Mg2LaZnP3 (space group P63/mmc)
functional: r2SCAN+SOC
E_form: -1.00 eV per atom

Fe₅Pb (space group P3̄m1, no. 164)
functional: MS2
remark: doubtful: it includes the strain energy of another functional's geometry
E_form: 0.19 eV per atom

Ag₂AsO₈PSr₂ (space group Amm2, no. 38)
functional: AM05
remark: doubtful: it includes the strain energy of another functional's geometry
E_form: -1.82 eV per atom

AgCsSe₂Zn (space group Cmme, no. 67)
functional: N12
E_form: -0.66 eV per atom